Calculated properties

## orthorhombic Cs$_3$CoI$_5$ (Pnma)
r²SCAN+U+rVV10 results
hole mass (along c): 2.1 m_e
hole mass (along a): 5.8 m_e